Computed values

When Be2Sn2AsP3 (C2) is calculated with AMSET without the carriers' screening of phonons (r2SCAN's bands fitted to HSE06's, with spin-orbit coupling), the AMSET-calculated mobility at 600 K for a hole concentration of 10¹⁹ cm⁻³ is 78 cm² V⁻¹ s⁻¹.
We ran AMSET without the carriers' screening of phonons (r2SCAN's bands fitted to HSE06's, with spin-orbit coupling) on ZnSiAsP (I212121) and found that its AMSET-calculated mobility at 600 K for a hole concentration of 10¹⁹ cm⁻³ is 59 cm² V⁻¹ s⁻¹.
We ran AMSET without the carriers' screening of phonons (r2SCAN's bands fitted to HSE06's, with spin-orbit coupling) on chalcopyrite ZnGeP2 (I-42d, #122) and found that its AMSET-calculated mobility at 600 K for a hole concentration of 10¹⁹ cm⁻³ is 66 cm² V⁻¹ s⁻¹.